Calculated properties

crystal, symmetry, functional, lowest optical phonon at the zone centre (negative if imaginary) [cm⁻¹]
TaNbN2, "P-6m2, #187", PET-OMat-S (machine-learned potential), 73.91